1. ZnNi2AsO6 (P1): r²SCAN+U bulk over shear modulus 2.53, longitudinal sound speed 6.89 km/s, transverse sound speed 3.50 km/s, mean sound speed 3.93 km/s, Debye temperature 549 K, minimum lattice thermal conductivity 1.7 W/(m K)
2. SrCu$_4$SbP$_2$ (P4/mmm, tetragonal): r2SCAN (remark: metallic, and in good metals electrons carry most of the heat) bulk over shear modulus 1.98, longitudinal sound speed 4.46 km/s, transverse sound speed 2.45 km/s, mean sound speed 2.73 km/s, Debye temperature 312 K, minimum lattice thermal conductivity 0.76 W/(m K)
3. P-copper tungsten sulfide: r²SCAN+rVV10 bulk over shear modulus 1.55, longitudinal sound speed 3.37 km/s, transverse sound speed 1.99 km/s, mean sound speed 2.20 km/s, Debye temperature 236 K, minimum lattice thermal conductivity 0.53 W/(m K)
4. KPuP$_2$S$_7$ (P2$_1$/c, monoclinic): r2SCAN bulk over shear modulus 1.97, longitudinal sound speed 3.35 km/s, transverse sound speed 1.84 km/s, mean sound speed 2.05 km/s, Debye temperature 209 K, minimum lattice thermal conductivity 0.46 W/(m K)
5. CaMgS$_2$ (R-3m, rhombohedral): r2SCAN bulk over shear modulus 1.53, longitudinal sound speed 7.03 km/s, transverse sound speed 4.15 km/s, mean sound speed 4.60 km/s, Debye temperature 502 K, minimum lattice thermal conductivity 1.1 W/(m K)
6. La2CuAg3 (Pmm2): r2SCAN (remark: metallic, and in good metals electrons carry most of the heat) bulk over shear modulus 4.09, longitudinal sound speed 3.28 km/s, transverse sound speed 1.41 km/s, mean sound speed 1.59 km/s, Debye temperature 165 K, minimum lattice thermal conductivity 0.41 W/(m K)
7. Hf$_2$NbAu (P4/mmm, tetragonal): r2SCAN (remark: metallic, and in good metals electrons carry most of the heat) bulk over shear modulus 3.94, longitudinal sound speed 3.74 km/s, transverse sound speed 1.63 km/s, mean sound speed 1.84 km/s, Debye temperature 203 K, minimum lattice thermal conductivity 0.54 W/(m K)
8. Rb$_2$CaMgSb$_2$ (P-4m2, tetragonal): r²SCAN+rVV10 bulk over shear modulus 1.88, longitudinal sound speed 3.28 km/s, transverse sound speed 1.83 km/s, mean sound speed 2.04 km/s, Debye temperature 183 K, minimum lattice thermal conductivity 0.35 W/(m K)
9. CaTi(PO4)2 (C2/m): r2SCAN bulk over shear modulus 1.43, longitudinal sound speed 7.04 km/s, transverse sound speed 4.23 km/s, mean sound speed 4.68 km/s, Debye temperature 605 K, minimum lattice thermal conductivity 1.6 W/(m K)
10. Ba$_2$YO$_3$F (P4/nmm, tetragonal): r2SCAN bulk over shear modulus 2.27, longitudinal sound speed 4.91 km/s, transverse sound speed 2.58 km/s, mean sound speed 2.89 km/s, Debye temperature 325 K, minimum lattice thermal conductivity 0.80 W/(m K)
11. Ni3TeSe (P21/m): r2SCAN (remark: metallic, and in good metals electrons carry most of the heat) bulk over shear modulus 2.15, longitudinal sound speed 4.16 km/s, transverse sound speed 2.23 km/s, mean sound speed 2.49 km/s, Debye temperature 294 K, minimum lattice thermal conductivity 0.76 W/(m K)
12. CoNi$_2$Rh (Ama2, orthorhombic): r2SCAN (remark: metallic, and in good metals electrons carry most of the heat) bulk over shear modulus 2.70, longitudinal sound speed 5.83 km/s, transverse sound speed 2.90 km/s, mean sound speed 3.26 km/s, Debye temperature 429 K, minimum lattice thermal conductivity 1.3 W/(m K)
13. La2Zn (P4/mmm): r2SCAN (remark: metallic, and in good metals electrons carry most of the heat) bulk over shear modulus 1.58, longitudinal sound speed 3.27 km/s, transverse sound speed 1.92 km/s, mean sound speed 2.13 km/s, Debye temperature 203 K, minimum lattice thermal conductivity 0.41 W/(m K)
14. NbNiGe (Pnma): r2SCAN (remark: metallic, and in good metals electrons carry most of the heat) bulk over shear modulus 2.61, longitudinal sound speed 5.93 km/s, transverse sound speed 2.99 km/s, mean sound speed 3.35 km/s, Debye temperature 412 K, minimum lattice thermal conductivity 1.1 W/(m K)
15. HfTiAgAu (P4mm, tetragonal): r2SCAN (remark: metallic, and in good metals electrons carry most of the heat) bulk over shear modulus 2.23, longitudinal sound speed 4.18 km/s, transverse sound speed 2.22 km/s, mean sound speed 2.48 km/s, Debye temperature 280 K, minimum lattice thermal conductivity 0.69 W/(m K)
16. BaZn2Si2O7 (Cmcm): r2SCAN bulk over shear modulus 3.26, longitudinal sound speed 5.63 km/s, transverse sound speed 2.63 km/s, mean sound speed 2.96 km/s, Debye temperature 365 K, minimum lattice thermal conductivity 1.0 W/(m K)
17. ZrIrCuAl (F-43m, cubic): r2SCAN (remark: metallic, and in good metals electrons carry most of the heat) bulk over shear modulus 4.87, longitudinal sound speed 4.76 km/s, transverse sound speed 1.91 km/s, mean sound speed 2.16 km/s, Debye temperature 258 K, minimum lattice thermal conductivity 0.77 W/(m K)
18. V$_2$O$_5$ (vanadium pentoxide) (Pnma, orthorhombic): r²SCAN+rVV10 bulk over shear modulus 1.46, longitudinal sound speed 5.38 km/s, transverse sound speed 3.22 km/s, mean sound speed 3.56 km/s, Debye temperature 459 K, minimum lattice thermal conductivity 1.2 W/(m K)
19. AgScW$_2$O$_8$ (C2/c, monoclinic): r2SCAN bulk over shear modulus 2.90, longitudinal sound speed 5.06 km/s, transverse sound speed 2.46 km/s, mean sound speed 2.76 km/s, Debye temperature 356 K, minimum lattice thermal conductivity 1.0 W/(m K)
20. Sc4Co2Au (R-3m): r2SCAN (remark: metallic, and in good metals electrons carry most of the heat) bulk over shear modulus 2.06, longitudinal sound speed 4.62 km/s, transverse sound speed 2.51 km/s, mean sound speed 2.80 km/s, Debye temperature 316 K, minimum lattice thermal conductivity 0.77 W/(m K)
21. Y$_8$GaSb$_3$Te$_4$ (R-3m, rhombohedral): r²SCAN+rVV10 (remark: metallic, and in good metals electrons carry most of the heat) bulk over shear modulus 1.61, longitudinal sound speed 4.43 km/s, transverse sound speed 2.58 km/s, mean sound speed 2.86 km/s, Debye temperature 277 K, minimum lattice thermal conductivity 0.56 W/(m K)
22. Sm$_3$Ir$_2$Si$_2$ (Cmcm, orthorhombic): r2SCAN (remark: metallic, and in good metals electrons carry most of the heat) bulk over shear modulus 2.16, longitudinal sound speed 4.34 km/s, transverse sound speed 2.33 km/s, mean sound speed 2.60 km/s, Debye temperature 281 K, minimum lattice thermal conductivity 0.66 W/(m K)
23. La$_2$PdCu$_4$Ge$_3$ (P-4m2, tetragonal): r2SCAN (remark: metallic, and in good metals electrons carry most of the heat) bulk over shear modulus 2.74, longitudinal sound speed 4.47 km/s, transverse sound speed 2.22 km/s, mean sound speed 2.49 km/s, Debye temperature 282 K, minimum lattice thermal conductivity 0.72 W/(m K)
24. Y$_3$AuO$_6$ (P-1, triclinic): r2SCAN bulk over shear modulus 2.22, longitudinal sound speed 5.99 km/s, transverse sound speed 3.18 km/s, mean sound speed 3.55 km/s, Debye temperature 443 K, minimum lattice thermal conductivity 1.2 W/(m K)
25. TaRu$_3$Ge$_2$ (P4/mmm, tetragonal): r2SCAN (remark: metallic, and in good metals electrons carry most of the heat) bulk over shear modulus 3.11, longitudinal sound speed 5.36 km/s, transverse sound speed 2.54 km/s, mean sound speed 2.86 km/s, Debye temperature 351 K, minimum lattice thermal conductivity 0.99 W/(m K)
26. C$_{17}$H$_{16}$OS (P-1, triclinic): r²SCAN+rVV10 bulk over shear modulus 3.06, longitudinal sound speed 3.51 km/s, transverse sound speed 1.67 km/s, mean sound speed 1.88 km/s, Debye temperature 266 K, minimum lattice thermal conductivity 0.86 W/(m K)
27. ZrAs2O7 (C2/c): r2SCAN bulk over shear modulus 1.76, longitudinal sound speed 5.87 km/s, transverse sound speed 3.34 km/s, mean sound speed 3.71 km/s, Debye temperature 456 K, minimum lattice thermal conductivity 1.2 W/(m K)
28. Cu(NH$_3$)$_2$CO$_3$ (P2$_1$/c, monoclinic): r²SCAN+rVV10 bulk over shear modulus 2.15, longitudinal sound speed 4.44 km/s, transverse sound speed 2.38 km/s, mean sound speed 2.66 km/s, Debye temperature 394 K, minimum lattice thermal conductivity 1.3 W/(m K)
29. Ag$_3$MnSc$_3$Se$_8$ (R-3m, rhombohedral): r2SCAN bulk over shear modulus 3.77, longitudinal sound speed 3.79 km/s, transverse sound speed 1.68 km/s, mean sound speed 1.89 km/s, Debye temperature 199 K, minimum lattice thermal conductivity 0.49 W/(m K)
30. Cs$_3$OAt (P6$_3$/mmc, hexagonal): r²SCAN+rVV10 bulk over shear modulus 1.67, longitudinal sound speed 2.03 km/s, transverse sound speed 1.17 km/s, mean sound speed 1.30 km/s, Debye temperature 113 K, minimum lattice thermal conductivity 0.21 W/(m K)
31. IrCuAu (P4/nmm, tetragonal): r2SCAN (remark: metallic, and in good metals electrons carry most of the heat) bulk over shear modulus 3.22, longitudinal sound speed 4.03 km/s, transverse sound speed 1.89 km/s, mean sound speed 2.13 km/s, Debye temperature 260 K, minimum lattice thermal conductivity 0.73 W/(m K)
32. CuIn$_5$Te$_8$ (P-42m, tetragonal): r²SCAN+rVV10 bulk over shear modulus 1.91, longitudinal sound speed 3.02 km/s, transverse sound speed 1.67 km/s, mean sound speed 1.86 km/s, Debye temperature 171 K, minimum lattice thermal conductivity 0.34 W/(m K)